Simulation summary

compound & space group & system & theory & remark & result \\
\hline
In2PAs & P4/mmm & (110) surface, 11.1 Å film & r2SCAN & doubtful & near-Fermi-level density of states (DOS, window half-width ≈ 0.2 eV) 0.592 states/eV per atom \\
NiTl2PbO6 & C2 & neutral O vacancy (site 2 of 3), 30-atom cell & r2SCAN & - & near-Fermi-level density of states (DOS, window half-width ≈ 0.4 eV) 0.224 states/eV per atom; spin polarisation in the vicinity of the Fermi level -5.20 %; M_tot per cell 2 μB; maximum atom-resolved spin moment 1.563 μB \\
Cu2Hf & I4/mmm & Nb substitutional on Hf, 1 in 9 & MACE-MPA-0 (machine-learned potential) & - & energy of substitution 1.00 eV \\
Ga8P5Sb3 & R3 & neutral P-on-Sb antisite defect, 32-atom cell & r²SCAN0 & - & computed largest eigenvalue gap in the neighborhood of the Fermi level 0.954 eV; computed occupied-unoccupied gap 0.954 eV \\
Au2AgAl & P4/mmm & (110) surface, 6.6 Å film & r²SCAN+D3(BJ) & - & computed VBM–CBM gap 0.00 eV \\
In8PdY2 & P4/mmm & Sn substitutional on In (site 1 of 3), 1 in 24 & SG4 & doubtful: it includes the strain energy of another functional's geometry & energy of substitution -0.20 eV \\
B2 VRu & Pm-3m & - & PBEsol & - & ΔH_f -0.22 eV atom⁻¹ \\
HfLa2O5 & Cmcm & neutral La-on-Hf antisite defect, 48-atom cell, from the pure elements & r²SCAN+D3(BJ) & - & formation enthalpy 3.85 eV \\
YLaSbTe & R3m & Mn substitutional on Sb, 1 in 7 & HSE06 & - & near-Fermi-level density of states (DOS, window half-width ≈ 0.4 eV) 0.395 states/eV per atom \\
RuGdSr2O6 & P21/c & neutral Gd-on-Sr antisite defect, 40-atom cell, from the pure elements & SevenNet-l3i5+D3(BJ) (machine-learned potential) & not the ground state & formation enthalpy -1.56 eV \\
ZnMgSiO4 & Cm & - & HSE06@PBE & - & computed largest eigenvalue gap in the neighborhood of the Fermi level 4.184 eV; computed occupied-unoccupied gap 4.184 eV \\
Rb2GeBr2I2 & I4/mmm & (100) surface, 13.6 Å film & TM & - & computed VBM–CBM gap 1.51 eV \\